Calculated properties

formula	system	functional	remark	result
a-HfO2 slab with 6.7 surface OH per nm²	reaction O-H* + GeCl4 → O-GeCl3* + HCl, 1.19 nm² cell	HSE06-D3(BJ)//r²SCAN+rVV10	not checked against measurements; one patch of a glass that a learned potential made	reaction energy (from the separated reactants to the adsorbed products) -0.99 eV; reaction energy (from the separated reactants to the separated products) -0.61 eV; desorption energy of the gaseous product 0.39 eV
a-SiO2 slab with 4.1 surface OH per nm²	reaction O-[C3H9Si]* + Al(iBu)3 → O-Al(iBu)2* + [C3H9Si]iBu (Al(iBu)3 = triisobutylaluminium) at a full inhibitor layer of (dimethylamino)trimethylsilane (bound by SiMe3(NMe2) + H* → SiC3H9* + C2H7N; 2.8 per nm²), 1.45 nm² cell	rev-vdW-DF2//r²SCAN+rVV10	not checked against measurements; one patch of a glass that a learned potential made; the slab has a lower form	reaction energy (from the separated reactants to the adsorbed products) -0.60 eV; reaction energy (from the separated reactants to the separated products) -0.59 eV